{"compound": "hcp cobalt", "system": "manganese at a substitutional site (Mn_Co), 1 in 36", "method": "WC", "remark": "doubtful", "total magnetization of the cell [μ_B]": 56.1}